Calculated properties

According to r2SCAN, KAlSeTe (I2₁2₁2₁) (ε_[010] = +1.2%, uniaxial) has a static k value of 9. According to PBEsol, tetragonal silicon(IV) sulfide has a static k value of 8. According to PBEsol, NaInSe2 (P-3m1) (-1% biaxial strain in the (0001) plane) (remark: doubtful) has a static k value of 16. According to r2SCAN, calcium magnesium dioxide (P3₁21) has a static k value of 18.